Calculated properties

r2SCAN gives a neutral silicon-on-tungsten antisite in TaWSi$_4$ (Cmmm) (36-atom supercell) a mean outward shift of the defect site's first shell of neighbours of 0.050 Å and a largest shift of a host atom of 0.058 Å.
PBEsol gives a neutral oxygen monovacancy (site 4 of 4) in ZrSi$_3$O$_8$ (P3) (36-atom supercell) a mean outward shift of the defect site's first shell of neighbours of -0.256 Å and a largest shift of a host atom of 0.303 Å.
PBEsol predicts that a neutral ruthenium monovacancy in BiRuO$_3$ (R3c) (30-atom supercell) has a mean outward shift of the defect site's first shell of neighbours of 0.099 Å and a largest shift of a host atom of 0.816 Å.
PBE gives a neutral aluminum-on-indium antisite in InAlO$_3$ (R3c) (40-atom supercell) a mean outward shift of the defect site's first shell of neighbours of -0.165 Å and a largest shift of a host atom of 0.232 Å.
r2SCAN gives a neutral silicon monovacancy (site 2 of 4) in TaSi$_4$C$_5$ (P3m1) (40-atom supercell) a mean outward shift of the defect site's first shell of neighbours of 0.191 Å and a largest shift of a host atom of 0.192 Å.
PBE predicts that a neutral tin-on-germanium antisite in Sn$_3$Ge (P$\bar{4}$m2) ((001)-oriented, in-plane biaxial strain of -1.6%, supercell size 32 atoms) has a mean outward shift of the defect site's first shell of neighbours of 0.136 Å and a largest shift of a host atom of 0.136 Å.
PBE+D3(BJ) predicts that a neutral Bi-on-S antisite (site 3 of 3) in Bi4S3Te3 (Cm) (30-atom cell) has a mean outward shift of the defect site's first shell of neighbours of 0.093 Å and a largest shift of a host atom of 0.157 Å.
PBEsol gives a neutral Al-on-Ga antisite in GaAl3N2As2 (R3m) (32-atom cell) a mean outward shift of the defect site's first shell of neighbours of -0.019 Å and a largest shift of a host atom of 0.032 Å.
PBEsol predicts that a neutral titanium-on-iridium antisite in Ti$_2$IrPdSi$_4$ (Pm) (32-atom supercell) has a mean outward shift of the defect site's first shell of neighbours of 0.079 Å and a largest shift of a host atom of 0.154 Å.
r2SCAN gives a neutral tungsten monovacancy in NbWAlC (P6$_3$mc) (32-atom supercell) a mean outward shift of the defect site's first shell of neighbours of -0.034 Å and a largest shift of a host atom of 0.081 Å.
PBEsol gives a neutral O vacancy (next to 3 Ga and 1 Zn) in Zn2Ga3AlO8 (R-3m) (28-atom cell) a mean outward shift of the defect site's first shell of neighbours of -0.109 Å and a largest shift of a host atom of 0.336 Å.
PBEsol gives a neutral molybdenum monovacancy (3-fold site) in HfMoCN (P3) (36-atom supercell) a mean outward shift of the defect site's first shell of neighbours of 0.195 Å and a largest shift of a host atom of 0.199 Å.
PBE gives a neutral silicon monovacancy in beta-SiC (54-atom supercell) a mean outward shift of the defect site's first shell of neighbours of 0.186 Å and a largest shift of a host atom of 0.186 Å.
PBEsol gives a neutral germanium-on-nickel antisite (next to 2 Co, 2 Ge, 2 Ni and 4 Si) in CoNi$_3$GeSi$_3$ (Pm) (32-atom supercell) a mean outward shift of the defect site's first shell of neighbours of 0.065 Å and a largest shift of a host atom of 0.240 Å.
PBE gives a neutral titanium monovacancy in TiZrN$_2$ (R$\bar{3}$m) (28-atom supercell) a mean outward shift of the defect site's first shell of neighbours of 0.111 Å and a largest shift of a host atom of 0.121 Å.
PBE gives a neutral Al-on-Ru antisite in RuNiAgAl2 (I4mm) (25-atom cell) a mean outward shift of the defect site's first shell of neighbours of 0.067 Å and a largest shift of a host atom of 0.143 Å.